With DFT (PBEsol), we obtain for HfVInN (space group P-3m1) a min. optical phonon freq. at Γ (imag. as negative) of 63.55 cm-1, an ab-plane electron-phonon resistivity at 300 K of 37.17 uOhm cm, a phonon contribution to the c-axis resistivity at 300 K of 125.5 uOhm cm, a λ of 0.567 and an average distance an electron travels between collisions at 300 K of 4.787 nm.

Calculations on Ta3VC2Si2 (space group Pm) with SevenNet-l3i5 (machine-learned potential) yield a VRH shear modulus G of 70.52 GPa, a Young's modulus E in the Hill approximation of 186.5 GPa, a ν (Hill average) of 0.322, an aggregate compressional wave velocity V_P of 5.071 km/s, a polycrystalline shear wave velocity of 2.597 km/s and a Θ_D (elastic) of 364.8 K.

With hybrid DFT (HSE06), we obtain for Al2PAs (space group Pmc21) a computed energy band gap of 2.4 eV.

With DFT (r2SCAN), we obtain for Sr2PtAl (space group R3m, rhombohedral) an average volume per atom of 34 Å3/atom.

Calculations on InSnS3 (space group P-31m, trigonal) with HISS yield a computed energy band gap of 1.3 eV.

With DFT (PBEsol), we obtain for Hg4SSeTe2 (space group I-42m, tetragonal) (uniaxial strain ∥ [110]: +1.2%) an average volume per atom of 31 Å3/atom.

Calculations on BaTl2S4 (space group Cccm, orthorhombic) with DFT (r2SCAN) (remark: without LO-TO splitting) yield a highest-frequency Γ mode without LO–TO splitting of 325 cm-1.

With r2SCAN+SOC, we obtain for InAl3As2Sb2 (space group R3m, rhombohedral) an average volume per atom of 28 Å3/atom.

Calculations on AlAsS4 (space group I-4, tetragonal) with PET-MAD-S 1.6+D3(BJ) (machine-learned potential) yield a formation energy from the elements of -0.6 eV per atom.

Calculations on TiNiGe (space group P-62m, hexagonal) (with the lattice vectors of TiPdGe) with hybrid DFT (HSE06) yield a computed energy band gap of 0.0 eV.

With hybrid DFT (HSE06), we obtain for LaInGa (space group P3m1, trigonal) a stiffness matrix element C13 of 33.65 GPa, a stiffness matrix element C33 of 77.45 GPa, a stiffness matrix element C44 of 48.73 GPa, a ν (Hill average) of 0.198, an aggregate compressional wave velocity V_P of 4.256 km/s and a polycrystalline shear wave velocity of 2.610 km/s.

With MACE-MPA-0 (machine-learned potential), we obtain for Na3Ag3Sb2 (space group R-3m) a formation energy from the elements of -0.3 eV per atom.

Calculations on V3ZnC2 (space group P6_3/mmc, hexagonal) with PET-MAD-S 1.6 (machine-learned potential) yield a formation energy from the elements of -0.5 eV per atom.

With DFT (r2SCAN), we obtain for BAl4PSb4 (space group R3m) a formation energy from the elements of -0.1 eV per atom.

With rev-vdW-DF2, we obtain for Au2GeSe3 (space group Imm2, orthorhombic) a formation energy from the elements of 0.0 eV per atom.

With DFT (r2SCAN), we obtain for K2MgZnAu2Se4 (space group C222, orthorhombic) a static k value of 13.